DFT results

Formula & Case & Method & Remark & Nuclear quadrupole interaction constant C_Q(¹¹⁵In) [MHz] \\
\hline
a-InGaZnO$_{4}$ (cooling rate 270 K/ps) & In atom (bonded to 5 O; 2.67 Å from the defect) at an O vacancy holding two H (charge +2; as one H on metal and a hydroxyl; the missing O was bonded to 2 In and 1 Ga; nearest metals Ga at 1.8 Å, In at 2.4 Å, Zn at 2.9 Å, In at 3.0 Å and In at 3.7 Å) & HSE06 on r2SCAN geometries & such values missed their lab check, which had only other elements; a learned potential made the glass; the sign means little, as η is near 1 & 173 \\